DFT results

[GGA-PBEsol] PtNiGeSi in Pmn21, (100) surface, 5.2 Å film: density of states within about 0.2 eV of the Fermi level = 0.454 states/eV per atom
[GGA-PBE] Ba3AlAs3 in Cmce, neutral As vacancy (next to 1 Al), 28-atom cell, from the pure elements: formation energy = 2.97 eV
[PW91] ordered Hf0.25Ti0.75N in C2/m, (010) surface, t_film = 7.7 Å (remark: doubtful: it includes the strain energy of another functional's geometry): surface energy = 2.71 J/m²
[AM05] MgCaTe2 in P3m1, (11-20) surface, t_film = 9.5 Å (remark: doubtful: it includes the strain energy of another functional's geometry): surface energy = 0.25 J/m²